Ge3Si3N8 [Cc] was studied in PBE, where its bulk modulus equals 190 GPa.
fcc Y [Fm-3m] was studied in PBEsol, where its bulk modulus equals 42 GPa. Experimentally, Y (hcp, P63/mmc) has a bulk modulus of 41 GPa.